Simulation summary

We ran r2SCAN on Nb2VC2 (C2/m) and found that its E_surf (lowest-energy face and termination, C-rich limit) is 2.07 J/m2 and its electron work function of the most easily formed surface with its most stable termination in the carbon-rich limit is 3.90 eV.